Computed values

Calculations on Hf₅Te₄ (No. 87) with DFT-PBEsol yield a volume of 23.3 Å³ per atom.
With hybrid DFT (HSE06), we obtain for the (112̄0) surface of MgTi₅ (No. 187) (4.4 Å film) a theoretical band gap of 0.00 eV.
Calculations on cuprite dicopper oxide with r²SCANh yield a theoretical widest gap near the Fermi level of 1.659 eV and a theoretical gap between filled and empty levels of 1.659 eV. As measured, it has a band gap of 2.17 eV (0 K).
With DFT-PBEsol, we obtain for the (112̄0) surface of Ru₃Ir₂Ni (No. 156) (6.7 Å film) a work function of 4.73 eV.
With hybrid DFT (HSE06), we obtain for a Co-for-Ti substitution (12-fold site) in Ti₅Te₄ (No. 87) (10% Co) (remark: doubtful: the cells may differ in a second way, such as a distortion that only some of them made, so their differences needn't come from the stated change) a net spin moment of the cell of 2.078 μB and a largest spin moment on one atom of 1.990 μB.
With hybrid DFT (HSE06), we obtain for a Na-for-Ba substitution (12-fold site) in Ba₃SrNb₂O₉ (No. 164) (1 in 9) (remark: doubtful: the cell's symmetry or starting geometry may have kept it from a lower structure) a substitution energy of 5.88 eV.
Calculations on a neutral C vacancy (site 3 of 5) in V₂WTa₂C₅ (No. 160) (40-atom cell) with DFT-PBEsol (remark: doubtful: the cells may differ in a second way, such as a distortion that only some of them made, so their differences needn't come from the stated change) yield a density of states within about 0.4 eV of the Fermi level of 0.462 states/eV per atom.
With hybrid DFT (HSE06), we obtain for a neutral Se vacancy (site 2 of 2) in Y₄AsSe₃ (No. 65) (32-atom cell, from the pure elements) (remark: doubtful: it includes the strain energy of another functional's geometry) a formation energy of 4.29 eV.
Calculations on a Cl-for-S substitution in a sheet of strontium dithionate (SrS₂O₆) (7.14% Cl) with WC (remark: doubtful) yield a theoretical widest gap near the Fermi level of 2.574 eV.
With DFT-PBEsol, we obtain for CaNiSiGe₂ (No. 107) a density of states within about 0.2 eV of the Fermi level of 0.317 states/eV per atom, a shear modulus (Hill average) of 42.64 GPa, a Young's modulus (Hill average) of 111.2 GPa, an elastic constant C11 of 137.4 GPa, an elastic constant C12 of 68.16 GPa and an elastic constant C13 of 72.16 GPa.
Calculations on the (101̄0) surface of LaIrSb (No. 189) (19.4 Å film) with DFT-PBEsol yield a work function of 2.81 eV.
With DFT-PBEsol, we obtain for ZrCu₂Sn (No. 194) a lowest optical phonon at the zone centre (negative if imaginary) of 93.91 cm⁻¹.
With DFT (r2SCAN), we obtain for NbTi₃O₈ (No. 71) a density of states within about 0.4 eV of the Fermi level of 0.493 states/eV per atom.
Calculations on the (100) surface of calcium aluminum silicon nitride (CaAlSiN₃) (No. 4) (9.8 Å film) with r²SCAN+D3(BJ) yield an electron affinity of 1.06 eV.
Calculations on TiNb₂WCo₂ (No. 107) with SevenNet-0 (machine-learned potential) yield a volume of 15.1 Å³ per atom.
With DFT-PBEsol, we obtain for a Nb-for-Ti substitution (3-fold site) in WTiC₂ (No. 157) (1 in 9) a substitution energy of -0.07 eV.
With DFT (r2SCAN), we obtain for a neutral Mg vacancy in MgZrPdZn (No. 216) (32-atom cell) a mean outward shift of the defect site's first shell of neighbours of -0.021 Å and a largest shift of a host atom of 0.056 Å.
With DFT (r2SCAN), we obtain for a (010) film of NbW2Mo (about 9 Å thick (on the ordered crystal's own axes)) a work function of 4.62 eV.
Calculations on a Ga-for-Pb substitution in lead(IV) oxide (PbO₂) (No. 62) (1 in 8) with DFT (LDA) yield a density of states within about 0.4 eV of the Fermi level of 0.684 states/eV per atom.
Calculations on a Pt-for-Ti substitution in Tl₂InTiCl₆ (No. 148) (1 in 4) with r²SCAN+rVV10 (remark: doubtful: the reference from which the result counts may be unsound) yield a substitution energy of 4.78 eV.
With DFT (r2SCAN), we obtain for an Au-for-Rh substitution (site 1 of 3) in La₂Rh₄Ge₃Si (No. 115) (1 in 16) a substitution energy of 1.15 eV.
Calculations on the (100) surface of HfCoPt₂ (No. 139) (5.8 Å film) with DFT (r2SCAN) yield a net magnetic moment of 0.36 μB per atom.
Calculations on a neutral O vacancy (next to 1 V and 2 W) in W2TiVO8 (Pmm2) (24-atom cell) with DFT (r2SCAN) yield a mean outward shift of the defect site's first shell of neighbours of -0.394 Å and a largest shift of a host atom of 0.686 Å.
With r²SCAN+rVV10, we obtain for AcOH (R-3m) a theoretical widest gap near the Fermi level of 3.586 eV and a theoretical gap between filled and empty levels of 3.586 eV.
Calculations on the (110) surface of MgCe (No. 221) (8.0 Å film) with DFT-PBEsol yield a largest spin moment on one atom of 1.031 μB.
Calculations on an Au-for-Ru substitution in CaRu₂Ga₃ (No. 63) (1 in 8) with HSE12s yield a density of states within about 0.4 eV of the Fermi level of 0.400 states/eV per atom.
With hybrid DFT (HSE06), we obtain for the (0001) surface of Fe4Co3 (R-3m) (11.3 Å film) a work function of 3.85 eV.
With HISS, we obtain for V₅Cr₄Zn (No. 123) a theoretical band gap of 0.00 eV.
Calculations on the (110) surface of YCuP (No. 109) (6.9 Å film) with DFT (r2SCAN) yield a surface energy of 1.43 J/m².
Calculations on SbInSeTe2 (R3m) with r²SCAN+D3(BJ) yield a theoretical smallest direct gap of 0.436 eV.
Calculations on InGa7Sb8 (Pmm2) with hybrid DFT (HSE06) yield a theoretical widest gap near the Fermi level of 0.549 eV and a theoretical gap between filled and empty levels of 0.549 eV.
With hybrid DFT (HSE06), we obtain for RbBeI3 (C2/m) a theoretical widest gap near the Fermi level of 4.953 eV and a theoretical gap between filled and empty levels of 4.953 eV.